Calculated properties

1. bare α-quartz SiO2(0001), closed by siloxane bridges, etch step (*O)2SiF2 + H2O(g) → (*O)SiF2(OH) + *OH (H2O breaking the Si-O back bond; once the site has reacted with 2 HF), 1.44 nm² cell: transition-state theory on ωB97M-V//r²SCAN+rVV10 with a CCSD(T) cluster correction (remark: r2SCAN+rVV10 missed its lab check on barriers) log10 of the rate in s⁻¹ at which a free site reacts over the barrier with the gas at 1 Torr, 25 °C -13.1, log10 of the rate in s⁻¹ at which a free site reacts over the barrier with the gas at 1 Torr, 250 °C -7.0, log10 of the rate in s⁻¹ at which a free site reacts over the barrier with the gas at 1 Torr, 600 °C -3.6, log10(k/s⁻¹) from the adsorbed state at 25 °C -8.2, log10(k/s⁻¹) from the adsorbed state at 250 °C -0.3, log10(k/s⁻¹) from the adsorbed state at 600 °C 3.8